Q: What does DFT (r2SCAN) give for LiTaO₃ [R3c, rhombohedral] (LiNbO₃-type phase, under pure shear stress on (11-20) along [1-100])?
A: The length of the most stretched Ta–O bond at 0% shear strain is 2.068 Å, the length of the most stretched Ta–O bond at 1.4% shear strain is 2.081 Å, the length of the most stretched Ta–O bond at 3.5% shear strain is 2.104 Å, the length of the most stretched Ta–O bond at 7% shear strain is 2.157 Å, the length of the most stretched Ta–O bond at 10.5% shear strain is 2.223 Å and the length of the most stretched Ta–O bond at 14% shear strain is 2.322 Å.